Formula, Symmetry, System, Theory, Remark, Result
Pt2Pd2GeSi, Cm, "+2.4% uniaxial strain along [010], other dimensions held", PET-MAD-S 1.6 (machine-learned potential), doubtful, "energy relative to the unstrained cell 6.430 meV/atom; uniaxial stress, positive in tension 5.157 GPa"
HfZr3O8, C2/m, -1.5% [010] uniaxial strain, CHGNet 0.3.0 (machine-learned potential), -, "energy relative to the unstrained cell 2.590 meV/atom; uniaxial stress, positive in tension -3.999 GPa"
Cd4SSe2Te, Pm, biaxially strained by -1% in the (001) plane, LDA, -, "energy relative to the unstrained cell 1.307 meV/atom; mean in-plane stress, positive in tension -0.743 GPa"
sphalerite (zinc sulphide), -, "[001], [110] shear strain component = +2.25%", Stillinger-Weber (force field), -, energy relative to the unstrained cell 0.750 meV/atom; shear stress 0.549 GPa
Ti3Co3Ge2Si, P-6, biaxially strained by +1% in the (0001) plane, SevenNet-0 (machine-learned potential), -, "energy relative to the unstrained cell 1.188 meV/atom; mean in-plane stress, positive in tension 1.344 GPa"
Ag2CuAl, P3m1, +0.8% [11-20] uniaxial strain, PET-MAD-S 1.6 (machine-learned potential), -, "energy relative to the unstrained cell 0.319 meV/atom; uniaxial stress, positive in tension 0.796 GPa"
ZrTi3O8, P2/m, biaxially strained by -1.5% in the (100) plane, rigid-ion Morse (force field), -, "energy relative to the unstrained cell 5.944 meV/atom; mean in-plane stress, positive in tension -5.826 GPa"
HfMoN2, P3m1, biaxially strained by -0.8% in the (0001) plane, MACE-MPA-0 (machine-learned potential), -, "energy relative to the unstrained cell 1.790 meV/atom; mean in-plane stress, positive in tension -3.274 GPa"
Sr2AlTaO6, P4/mmm, +1.5% biaxial strain in the (110) plane, r2SCAN, -, "energy relative to the unstrained cell 5.746 meV/atom; mean in-plane stress, positive in tension 5.242 GPa"
calcium carbonate, Pnma, "biaxially strained by +2.4% in the (001) plane, cell otherwise fixed", r2SCAN, -, "energy relative to the unstrained cell 7.112 meV/atom; mean in-plane stress, positive in tension 4.107 GPa"
In6As5N, P31m, "biaxially strained by +2.4% in the (0001) plane, cell otherwise fixed", GFN1-xTB (tight binding), -, "energy relative to the unstrained cell 10.52 meV/atom; mean in-plane stress, positive in tension 2.623 GPa"
In3GaO6, R3, -2% biaxial strain in the (0001) plane, PET-OMAD-S (machine-learned potential), -, "energy relative to the unstrained cell 9.446 meV/atom; mean in-plane stress, positive in tension -6.523 GPa"
Ge2Al2Te5, P-3m1, "biaxially strained by +2.4% in the (0001) plane, cell otherwise fixed", rev-vdW-DF2, -, "energy relative to the unstrained cell 10.08 meV/atom; mean in-plane stress, positive in tension 2.346 GPa"
cubic cesium tin tribromide, -, biaxially strained by +2.4% in the (111) plane, PBEsol, -, "energy relative to the unstrained cell 3.099 meV/atom; mean in-plane stress, positive in tension 0.544 GPa"
SnPtTe4, -, "two-dimensional (2D) nanosheet, biaxial in-plane strain ε = +1.2%", RPBE, -, "energy relative to the unstrained cell 2.779 meV/atom; mean in-plane stress, positive in tension 0.734 N/m"
wurtzite gallium(III) phosphide, -, -0.5% [11-20] uniaxial strain, GFN1-xTB (tight binding), -, "energy relative to the unstrained cell 0.182 meV/atom; uniaxial stress, positive in tension -0.533 GPa"